Ru5Ta6Ti [No. 65] by r²SCAN → heat of formation -0.36 eV atom⁻¹
AmClF2 [No. 63] by r²SCAN → heat of formation -3.46 eV atom⁻¹
Ba3MoO6 [C2/m] by r²SCAN → heat of formation -2.78 eV atom⁻¹
Cr4AlCoS8 [No. 216] by r²SCAN → heat of formation -1.04 eV atom⁻¹
Al3Pd12Zr [No. 123] by r²SCAN → heat of formation -0.68 eV atom⁻¹
Pd12La2As7 [No. 147] by r²SCAN → heat of formation -0.69 eV atom⁻¹
Ti2Nb6Pt [C2/m] by r²SCAN → heat of formation -0.21 eV atom⁻¹
AlV8Ta3 [No. 156] by r²SCAN → heat of formation -0.07 eV atom⁻¹
Mo2W2V [No. 12] by r²SCAN → heat of formation -0.07 eV atom⁻¹
Ga6Ir4Ca [No. 121] by r²SCAN → heat of formation -0.48 eV atom⁻¹
ZrSc2K2S6 [No. 12] by r2SCAN+rVV10 → heat of formation -2.01 eV atom⁻¹
La3Ru2Ge4 [C2/m] by r²SCAN → heat of formation -0.79 eV atom⁻¹